## SrCaPdNiAs<sub>4</sub> (P1), +1% uniaxial strain along [100]
DFT (PBEsol) results
volume: 20.0 Å³ per atom

## ordered Ta<sub>3</sub>W<sub>0.5</sub>Mo<sub>0.5</sub> (Pmmm)
DFT (r2SCAN) results
volume: 17.4 Å³ per atom

## Ta<sub>2</sub>WVTe<sub>8</sub> (P3m1), -0.8% biaxial strain in the (0001) plane
rev-vdW-DF2 results
spin polarisation near the Fermi level: -4.53 %
largest spin moment on one atom: 0.877 μB
mean in-plane stress, positive in tension: -1.039 GPa

## Ba5Ga5Sn (P-6m2), +3.6% biaxial strain in the (0001) plane, other dimensions held
hybrid DFT (HSE06) results
density of states within about 0.4 eV of the Fermi level: 0.340 states/eV per atom
energy relative to the unstrained cell: 17.66 meV/atom
mean in-plane stress, positive in tension: 1.402 GPa

## Rb2MnFeC6N6 (Fm-3m), +1% uniaxial strain along [111], other dimensions held
DFT (PBEsol) results
density of states within about 0.4 eV of the Fermi level: 0.265 states/eV per atom
spin polarisation near the Fermi level: -91.63 %
largest spin moment on one atom: 0.807 μB
energy relative to the unstrained cell: 0.471 meV/atom
uniaxial stress, positive in tension: 0.942 GPa

## CuRuAl<sub>2</sub> (P4/mmm)
DFT (LDA) results
calculated band gap: 0.00 eV

## TaNbV2O6 (R3), spins alternating (0001) planes
hybrid DFT (HSE06) results
net moment: 0.20 μB per atom

## MnPd<sub>2</sub> (Cmcm)
DFT (PBEsol) results
remark: not the ground state
volume: 14.4 Å³ per atom

## trimanganese silicide (Fm-3m), +0.5% biaxial strain in the (001) plane
MVS results
net moment: 1.77 μB per atom

## Au<sub>4</sub>MnGa (Cmmm)
MACE-MPA-0 (machine-learned potential) results
bulk modulus: 121 GPa

## BaAl2V2O8 (P-3)
SevenNet-l3i5 (machine-learned potential) results
bulk modulus: 71 GPa

## Ni2Zn (Immm)
PBEsol+SOC results
density of states within about 0.2 eV of the Fermi level: 1.214 states/eV per atom

## SrTiH4 (R-3m), at 6 GPa
DFT (PBEsol) results
remark: without LO-TO splitting
top optical phonon: 1641 cm⁻¹

## C<sub>6</sub>H<sub>8</sub>Br<sub>2</sub>N<sub>2</sub>Ni (P2/c)
rev-vdW-DF2 results
calculated band gap: 0.73 eV

## In<sub>3</sub>Ga<sub>4</sub>NAs<sub>6</sub> (R3m)
DFT (PBEsol) results
calculated band gap: 0.00 eV

## KTlCdSnSe<sub>4</sub> (I222)
DFT (r2SCAN) results
transverse speed of sound in a polycrystal: 1.553 km/s
elastic Debye temperature: 167.9 K